| formula | system | method | remark | result |
|---|---|---|---|---|
| amorphous In-Zn mixed oxide with a molar In-to-Zn ratio of 1:5 | O atom (bonded to 4 Zn; 3.71 Å from the defect) at an O vacancy (charge +2; the missing O was bonded to 2 In and 2 Zn; nearest metals Zn at 2.0 Å, In at 2.4 Å, Zn at 2.6 Å, In at 2.9 Å and Zn at 3.3 Å) | r²SCAN | such values missed their lab check; a learned potential made the glass | ¹⁷O C_Q -2.32 MHz; asymmetry parameter of the nuclear quadrupole interaction 0.53 |
| amorphous In-Zn mixed oxide with a molar In-to-Zn ratio of 2:1 | O atom (bonded to 3 In and 1 Zn; 2.88 Å from the defect) at interstitial H (charge +1; as a hydroxyl; nearest metals Zn at 2.4 Å, In at 2.5 Å, In at 2.6 Å, In at 2.7 Å and Zn at 2.8 Å) | LAK on r²SCAN geometries | such values missed their lab check; a learned potential made the glass | ¹⁷O C_Q 2.13 MHz |
| amorphous In-Zn mixed oxide with a molar In-to-Zn ratio of 1:3 | O atom (bonded to 2 In and 1 Zn at 1.95 to 2.13 Å), defect-free, melt-quenched sample 6 | r²SCAN with semicore states | such values missed their lab check; a learned potential made the glass | ¹⁷O C_Q 3.90 MHz |
| amorphous In-Ga oxide (In:Ga = 3:1) | O atom (bonded to 4 In; 2.61 Å from the defect) at two interstitial H from a split H2 (charge 0; as one H on metal and a hydroxyl; the metals nearest to either H are In at 1.9 Å, In at 2.4 Å, Ga at 2.4 Å, In at 2.5 Å and In at 2.9 Å) | r²SCAN | such values missed their lab check; a learned potential made the glass | ¹⁷O C_Q -1.72 MHz; asymmetry parameter of the nuclear quadrupole interaction 0.66 |
| amorphous In-Zn mixed oxide with a molar In-to-Zn ratio of 1:1 | O atom (bonded to 3 In and 1 Zn; 3.13 Å from the defect) at an O vacancy with one H 4.1 Å away (charge -1; as H on metal; the missing O was bonded to 2 In and 2 Zn; the metals nearest to the vacant site are Zn at 1.6 Å, In at 1.8 Å, In at 2.5 Å, In at 3.1 Å and Zn at 3.3 Å) | LAK on r²SCAN geometries | such values missed their lab check; a learned potential made the glass; metals trap two of the electrons, and in HSE06 such forms are almost never as stable as charge +1 | ¹⁷O C_Q -3.75 MHz |
| amorphous In-Ga mixed oxide with a molar In-to-Ga ratio of 1:5 | O atom (neighbours Ga at 1.83 Å (which has 4 O), Ga at 1.88 Å (4 O), Ga at 1.92 Å (4 O); 2.42 Å from the defect) at an O vacancy (charge +2; the missing O was bonded to 3 Ga; nearest metals Ga at 2.2 Å, Ga at 2.6 Å, Ga at 2.9 Å, Ga at 3.1 Å and Ga at 3.1 Å) | LAK on r²SCAN geometries | such values missed their lab check; a learned potential made the glass | ¹⁷O C_Q 5.88 MHz; asymmetry parameter of the nuclear quadrupole interaction 0.45 |
| amorphous oxide with a metal composition of In:Ga:Zn = 1:2:1 | O atom (bonded to 3 In; 3.08 Å from the defect) at an O vacancy (charge 0; the missing O was bonded to 2 In, 1 Ga and 1 Zn; nearest metals Zn at 1.7 Å, In at 2.1 Å, In at 2.1 Å, Ga at 2.5 Å and In at 3.3 Å) | HSE06 on r²SCAN geometries | such values missed their lab check; a learned potential made the glass | ¹⁷O C_Q 5.45 MHz |
| amorphous Ga-Zn oxide (Ga:Zn = 5:1) | O atom (bonded to 3 Ga; 3.50 Å from the defect) at interstitial H (charge +1; as a hydroxyl; nearest metals Ga at 2.5 Å, Ga at 2.5 Å, Ga at 2.8 Å, Zn at 3.1 Å and Zn at 3.3 Å) | r²SCAN | such values missed their lab check; a learned potential made the glass | ¹⁷O C_Q 6.45 MHz; asymmetry parameter of the nuclear quadrupole interaction 0.16 |
| amorphous oxide with a metal composition of In:Ga:Zn = 5:1:6 | O atom (bonded to 2 In and 2 Zn; 2.76 Å from the defect) at interstitial H (charge +1; as a hydroxyl; nearest metals Zn at 2.4 Å, In at 2.5 Å, In at 2.6 Å, In at 2.7 Å and In at 3.0 Å) | HSE06 on r²SCAN geometries | such values missed their lab check; a learned potential made the glass; the structure isn't a minimum in HSE06 | ¹⁷O C_Q -2.01 MHz |
| amorphous Ga-Zn mixed oxide with a molar Ga-to-Zn ratio of 1:2 | O atom (bonded to 1 Ga and 2 Zn; 3.88 Å from the defect) at interstitial H (charge -1; as a hydroxyl; nearest metals Zn at 2.4 Å, Zn at 2.4 Å, Ga at 2.5 Å, Zn at 2.9 Å and Zn at 3.1 Å) | r²SCAN | such values missed their lab check; a learned potential made the glass; metals trap two of the electrons, and in HSE06 such forms are almost never as stable as charge +1; includes a lasting rearrangement of the glass | ¹⁷O C_Q 4.11 MHz; asymmetry parameter of the nuclear quadrupole interaction 0.81 |
| amorphous In-Ga-Zn oxide (In:Ga:Zn = 1:4:1) | O atom (bonded to 3 Ga at 1.87 to 2.14 Å), defect-free, quenched sample 6 | r²SCAN with semicore states | such values missed their lab check; a learned potential made the glass | ¹⁷O C_Q 6.42 MHz |
| amorphous In-Ga mixed oxide with a molar In-to-Ga ratio of 2:1 | O atom (bonded to 2 In and 2 Ga; 3.07 Å from the defect) at interstitial H (charge +1; as a hydroxyl; nearest metals Ga at 2.5 Å, In at 2.7 Å, In at 2.8 Å, Ga at 3.1 Å and In at 3.1 Å) | r²SCAN | such values missed their lab check; a learned potential made the glass; includes a lasting rearrangement of the glass | ¹⁷O C_Q 2.11 MHz; asymmetry parameter of the nuclear quadrupole interaction 0.76 |
| amorphous oxide with a metal composition of In:Ga:Zn = 2:1:2 | O atom (bonded to 2 Ga and 1 Zn; 2.36 Å from the defect) at an O vacancy (charge +2; the missing O was bonded to 2 In and 1 Ga; nearest metals Ga at 2.0 Å, In at 2.4 Å, In at 2.4 Å, Zn at 3.1 Å and Ga at 3.3 Å) | HSE06 on r²SCAN geometries | such values missed their lab check; a learned potential made the glass | ¹⁷O C_Q 5.42 MHz |
| amorphous InGaZnO4 (cooled at 3 K/ps) | O atom (bonded to 3 Ga; 2.52 Å from the defect) at an O vacancy with one H 4.4 Å away (charge +1; as H on metal; the missing O was bonded to 2 Ga and 1 Zn; the metals nearest to the vacant site are Ga at 1.8 Å, Ga at 2.0 Å, Zn at 2.7 Å, Zn at 2.9 Å and Zn at 3.2 Å) | LAK on r²SCAN geometries | such values missed their lab check; a learned potential made the glass | ¹⁷O C_Q 4.56 MHz |
| amorphous oxide with a metal composition of In:Ga:Zn = 3:2:1 | O atom (bonded to 1 In, 1 Ga and 1 Zn; 3.43 Å from the defect) at an O vacancy (charge 0; the missing O was bonded to 1 In and 2 Ga; nearest metals Ga at 1.5 Å, Ga at 1.7 Å, In at 2.7 Å, Ga at 3.3 Å and Zn at 3.6 Å) | r²SCAN | such values missed their lab check; a learned potential made the glass | ¹⁷O C_Q 4.15 MHz; asymmetry parameter of the nuclear quadrupole interaction 0.85 |
| amorphous In-Ga-Zn oxide (In:Ga:Zn = 3:1:2) | O atom (bonded to 1 In and 3 Zn; 3.10 Å from the defect) at an O vacancy with one H 2.8 Å away (charge -1; as H on metal; the missing O was bonded to 1 In, 1 Ga and 2 Zn; the metals nearest to the vacant site are Ga at 1.5 Å, In at 1.8 Å, Zn at 2.7 Å, Zn at 2.9 Å and Zn at 3.0 Å) | HSE06 on r²SCAN geometries | such values missed their lab check; a learned potential made the glass; it may ionize in a larger cell; metals trap two of the electrons, and in HSE06 such forms are almost never as stable as charge +1 | ¹⁷O C_Q 4.88 MHz |